First-principles data

Task: estimate the DD-PBE0 on HSE06 geometries result for the S_{O}–Mg_{Ga} pair in monoclinic gallia (charge 0, spin 1/2, on the O site with 3 Ga at a mean 1.91 Å and the Ga site with 6 O at a mean 2.00 Å, about C1 symmetry, nucleus: Mg with 5 O at 1.97 to 2.14 Å and 1 S at 2.55 Å, part of the defect, 2.55 Å from the atom with the most spin) (remark: this charge is never the stable one).
Answer: ²⁵Mg NQCC 7.22 MHz and site spin magnetisation (Voronoi-cell integration) 0.036 electrons

Q: What does HSE06 give for Ca_{Y} in bixbyite yttrium(III) oxide (charge 0, spin 1/2, on the Y site with 6 O at a mean 2.28 Å, about C1 symmetry, nucleus: O with 4 Y at 2.25 to 2.33 Å, 2.84 Å from the atom with the most spin) (remark: a lower, rearranged state exists)?
A: The ¹⁷O A-tensor eigenvalue of smallest magnitude is 2.98 MHz, the intermediate-magnitude principal value of the ¹⁷O hyperfine tensor is 3.06 MHz, the largest-magnitude principal value of the ¹⁷O hyperfine tensor is -27.1 MHz and the core-polarisation term of the isotropic ¹⁷O HFCC is 8.53 MHz.

Task: estimate the r2SCAN+rVV10 result for the reaction CH3(g) + H* → CH4(g) (abstraction by a radical) at a surface Ge atom next to Si on H-covered Si(001)-2×1 (2.36 nm² cell) (remark: its k-points omit Γ, so the gap may be too wide).
Answer: slab LUMO energy relative to vacuum after the reaction step (any gaseous product removed) -4.07 eV

Q: What does PW6B95-D3(BJ)//ωB97X-D3(BJ) give for the gas-phase protolysis SiH(N(CH3)2)3 + HCOOH → SiH(N(CH3)2)2(OCHO) + HN(CH3)2 (remark: the same calculation in ωB97M-V missed its lab check on activation energies)?
A: The ΔH‡(298 K) relative to separated reactants on the singlet surface is -25.7 kJ/mol.

Task: estimate the optB88-vdW//rev-vdW-DF2 result for an adlayer of RuCp on Al/Ru-terminated RuAl(110) (1.77 nm² cell) (remark: not checked against measurements; at best metastable in rev-vdW-DF2; a forced packing, past saturation).
Answer: average formation energy per adsorbate at a coverage of 4.5 nm⁻², relative to bulk Ru and gas-phase CH4 and H2 5.66 eV

Task: estimate the r2SCAN+rVV10 result for the band of the Si-O stretch of O bonded to Hf and Si (mixed with the Hf-O stretch of O bonded to Hf and Si; one mode per cell) at the reacting site after the step O-H* + HfCp2Cl2 → O-Hf(C5H5)2Cl* + HCl on α-cristobalite SiO2(101) with a single-silanol density of 4.9 nm⁻² (simulation cell of 1.6 nm²) (remark: not checked against measurements; the product may have lower forms).
Answer: integrated IR absorption intensity per cell, polarised along the surface normal 560 km/mol

Task: estimate the r2SCAN on HSE06 geometries result for the Ge_{Al}–F_{O} pair in alpha-aluminium oxide (charge -1, spin 1/2, about C1 symmetry, nucleus: O with 3 Al at 1.79 to 1.88 Å, 2.65 Å from the atom with the most spin) (remark: this charge is never the stable one; in a test radical the isotropic part was over 25% off the all-electron value).
Answer: a_iso(¹⁷O) -40.4 MHz and ¹⁷O dipolar hyperfine coupling T (A∥ = a_iso + 2T) -5.21 MHz

Task: estimate the PBEsol result for anatase-phase TiO2 with vanadium substituting for 4 of the titanium atoms and 1 titanium vacancy in 16 formula units (fully optimized lattice, most stable atomic arrangement found) (remark: the same calculation in r2SCAN+rVV10 missed its lab check; these methods wrongly put other TiO2 phases below rutile).
Answer: energy relative to rutile -70.0 meV per formula unit

Q: What does HSE06 give for near-interfacial nitrogen vacancy in the Si3N4/GaN(1-100) system (site in the amorphous Si3N4 film, 2.5 Å off interface 2, CN = 3 (Si)) (remark: one site in one model; one charge is only metastable; the glass itself may hold the carrier; this method missed its lab check)?
A: The E(+2/+1) − EV, with EV of GaN is 0.75 eV, the EC − Et (+2/+1, GaN) is 2.46 eV, the +2/+1 trap level above the valence band edge of amorphous Si3N4 is -0.22 eV and the depth of the (+2/+1) defect level below the conduction band edge of amorphous Si3N4 is 4.66 eV.

Task: estimate the BEEF-vdW + harmonic transition-state theory on rescaled rev-vdW-DF2 geometries and vibrations result for near-surface outward diffusion of atomic N in the Si-terminated TaSi2(10-12) slab (surface coverage of 4.9 N atoms per nm², 5 per supercell, most weakly adsorbed atom going from its most favorable site no deeper than 2.15 Å to its most favorable surface site, the rest left on the surface) (remark: not checked against measurements).
Answer: lg(k/s⁻¹) at 200 °C 8.8, lg(k/s⁻¹) at 300 °C 9.6 and lg(k/s⁻¹) at 400 °C 10.1

Q: What does HSE06 on r2SCAN geometries give for a Zn atom (bonded to 5 O at 1.96 to 2.49 Å) in amorphous oxide with a metal composition of In:Ga:Zn = 1:4:1 (quenched, defect-free, sample ID 3) (remark: such values missed their lab check; a learned potential made the glass)?
A: The ⁶⁷Zn quadrupolar coupling constant C_Q is 18.3 MHz.

Task: estimate the rev-vdW-DF2//r2SCAN+rVV10 result for the reaction Si-H* + Cu(hfac)(vtms) → Si-Cu(vtms)* + Hhfac (ligand exchange on a hydrogen-ended surface; vtms = vinyltrimethylsilane) on Si(100)-2×1 slab with the dangling bond of every dimer atom saturated by one H (simulation cell of area 1.18 nm²) (remark: not checked against measurements).
Answer: reactant adsorption energy (negative if bound) -0.76 eV, reaction energy with reactants and products at infinite separation 0.63 eV, reaction energy from separated reactants to separated products at the most favorable site found 0.54 eV, reaction energy from isolated reactants to adsorbed products (before desorption) 0.03 eV and desorption energy of the gaseous byproduct 0.60 eV

Q: What does HSE06 give for the Be_{C}–Al_{C} pair in carbon [Fd-3m] (charge 0, spin 1/2, about Cs symmetry, nucleus: C with 3 C at 1.50 to 1.53 Å and 1 Al at 1.87 Å, 2.78 Å from the atom with the most spin, mean of 2 alike)?
A: The A_iso(¹³C) is 21.3 MHz, the dipolar part of the ¹³C hyperfine interaction, (A∥ − A_iso)/2 is 9.50 MHz, the site spin magnetisation (Voronoi-cell integration) is 0.077 electrons, the l = 0 projected spin population in the atom's PAW sphere is 0.004 electrons and the p contribution to the site's PAW-sphere spin magnetisation is 0.050 electrons.

Q: What does PBEsol give for tetragonal (P42/nmc) Hf0.5Zr0.5O2 with Sr on 6.25% of the cation sites and compensating vacancies on 3.12% of the O sites (clamped to the polar phase's (001) plane at 0% biaxial strain, in its own lowest orientation, one quasi-random Hf15Zr15Sr2O62 cell) (remark: the same calculation in r2SCAN+rVV10 missed its lab check; the tetragonal cell is distorted, and is tetragonal only on average)?
A: The energy above the polar Pca2_1 film is -7.5 meV per formula unit.

Task: estimate the RPBE result for platinum cobaltate [R-3m] (delafossite, uniaxial stress state, pulled along [10-10], other stress components fully relaxed).
Answer: tensile Cauchy stress σ at a strain of 1% 2.34 GPa, tensile Cauchy stress σ at a strain of 2.5% 5.70 GPa, tensile Cauchy stress σ at a strain of 5% 11.0 GPa, tensile Cauchy stress σ at a strain of 7.5% 15.8 GPa, tensile Cauchy stress σ at a strain of 10% 20.1 GPa and tensile Cauchy stress σ at a strain of 12.5% 23.5 GPa

Q: What does PBEsol on r2SCAN geometries give for Pt diffusion by exchange with a vacancy in niobium disilicide [P6222] (Si-site species + V_Si pair, chemical-potential range cut off by elemental precipitation or spontaneous vacancies, stability against other compounds not imposed) (remark: the same calculation in r2SCAN missed its lab check; diffusion in real samples may be far faster)?
A: The Q with thermal equilibrium vacancies (Nb-rich limit) is 2.38 eV and the Q with thermal equilibrium vacancies (Si-rich limit) is 3.36 eV.

Task: estimate the PBEsol + Landauer transport result for Co at the Σ9 (114)[1-10] symmetric tilt grain boundary in fcc Ir (substitutional solute on the Ir site, 3.19 atoms nm⁻²) (remark: the same calculation in r2SCAN missed its lab check on pure metals' clean boundaries; a lower structure may exist; the functionals differ widely on the added resistance; what a magnetic solute adds depends strongly on the functional; may not be converged).
Answer: specific resistance for spin-up electrons 1.12 fΩ m² and specific resistance of the spin-down channel 1.13 fΩ m²

Q: What does harmonic transition-state theory on optB88-vdW//rev-vdW-DF2 give for the reaction Ru(dmbd)(CO)2* → Ru(dmbd)(CO)* + CO* on Ru(10-15) (dmbd: 2,3-dimethylbutadiene) (remark: the same calculation in rev-vdW-DF2 missed its lab check on barriers; the path may not begin at the reactant's pose; no saddle, as the path falls straight to the products)?
A: The log10 of the reverse reaction rate per site in s⁻¹ at unit coverages and 300 °C is 13.1.

Q: What does transition-state theory on HSE06-D3(BJ)//r2SCAN+rVV10 give for the reaction O-Zr(NMe2)3* + H2O → O-Zr(NMe2)2(OH)* + HNMe2 (co-reactant's ligand exchange; following O-H* + Zr(NMe2)4 → O-Zr(NMe2)3* + HNMe2; the grafted Zr is bonded to two O and one OH of the surface) on (001) surface of monoclinic HfO2, hydroxylated with 7.6 bridging OH per nm² (simulation cell of area 1.06 nm²) (remark: r2SCAN+rVV10 missed its lab check on barriers; a higher saddle may lie on the way; a lower path may exist; the barrier may be largely the molecule's release from another site)?
A: The log10 reaction rate (s⁻¹ per free site, from the gas, 1 Torr, 200 °C) is 4.4, the log10 reaction rate (s⁻¹ per free site, from the gas, 1 Torr, 300 °C) is 4.0, the log10 reaction rate (s⁻¹ per free site, from the gas, 1 Torr, 400 °C) is 3.7, the log10 surface reaction rate constant (s⁻¹, from the adsorbed state, 100 °C) is 4.9, the log10 surface reaction rate constant (s⁻¹, from the adsorbed state, 200 °C) is 6.7 and the log10 surface reaction rate constant (s⁻¹, from the adsorbed state, 300 °C) is 7.9.

Task: estimate the r2SCAN on HSE06 geometries result for Nb_{Si} in beta-trisilicon tetranitride [P63/m] (charge -1, spin 1, about Cs symmetry, nucleus: Si with 4 N at 1.67 to 1.78 Å, 2.84 Å from the atom with the most spin).
Answer: site spin magnetisation (Voronoi-cell integration) 0.023 electrons

Task: estimate the rev-vdW-DF2 result for sub-surface interstitial oxygen below tetragonal MoSi2(110) with Mo/Si termination (O coverage 5.6 atoms/nm² (3 per cell), most weakly bound atom at its most stable site 2.15–4.3 Å below the surface, the rest staying adsorbed).
Answer: Δr_max of the host atoms (due to all O in the cell) 0.45 angstrom and substrate distortion energy E_dist per cell from all oxygen atoms combined 2.17 eV

Task: estimate the G0W0@ωB97X-D3(BJ)//ωB97X-D3(BJ) result for gaseous CoCp(C2Me2) (name: (2-butyne)(cyclopentadienyl)cobalt) (remark: not checked against measurements; a ground state's spin is unsure).
Answer: ionisation energy of occupied level 25, counted from the highest, degenerate levels grouped 14.8 eV, ionisation energy of occupied level 26, counted from the highest, degenerate levels grouped 14.9 eV, ionisation energy of occupied level 27, counted from the highest, degenerate levels grouped 16.2 eV, ionisation energy of occupied level 28, counted from the highest, degenerate levels grouped 17.2 eV, ionisation energy of occupied level 29, counted from the highest, degenerate levels grouped 17.6 eV and ionisation energy of occupied level 30, counted from the highest, degenerate levels grouped 22.0 eV

Task: estimate the HSE06 on r2SCAN geometries result for a Ga atom (bonded to 4 O at 1.79 to 1.96 Å) in amorphous GaZnO_x (Ga/Zn = 1/1) (quenched, defect-free, sample ID 3) (remark: such values missed their lab check; a learned potential made the glass).
Answer: ⁷¹Ga quadrupole coupling C_Q (eQV_zz/h) 23.9 MHz

Task: estimate the HSE06 result for F on O's site next to Mg on Sc's site in cubic Sc2O3 [Ia-3] (in its lowest form at each charge) (remark: the pair may not be bound; not checked against measurements).
Answer: ε(0/-2) − E_VBM at ΔV/V = -1.5% (hydrostatic) 5.659 eV, ε(0/-2) − E_VBM at ΔV/V = +1.5% (hydrostatic) 5.561 eV, thermodynamic transition level 0/-2 above the valence band edge for -2% biaxial strain on (001), in the most stable defect orientation 5.621 eV, thermodynamic transition level 0/-2 above the valence band edge for +2% biaxial strain on (001), in the most stable defect orientation 5.450 eV, thermodynamic transition level (0/-2) relative to the valence band maximum, uniaxial stress along [110] giving -1% strain, energetically preferred orientation 5.605 eV and thermodynamic transition level (0/-2) relative to the valence band maximum, uniaxial stress along [110] giving +1% strain, energetically preferred orientation 5.574 eV